{"compound": "Rb6Te5Se", "space_group": "P31m, #157", "method": "GGA-PBEsol", "remark": "doubtful: the cell and its end members may not have kept one structure", "formation energy referenced to the P-62m phases of RbSe and RbTe [meV per atom]": 2.815}